Calculated properties

compound	space group	case	method	workfunction [eV]
VB	No. 141	(110) facet, film thickness 6.3 Å	DFT-PBEsol	4.66
VNbO4	I41/a	(001) surface, 7.6 Å film	BEEF-vdW	5.01